compound	space group	functional	D(E) averaged from about 0.2 eV below to about 0.2 eV above E_F [states/eV per atom]
orthorhombic As1 Bi4 Ga2 In3	Imm2, No. 44	hybrid DFT (HSE06)	0.036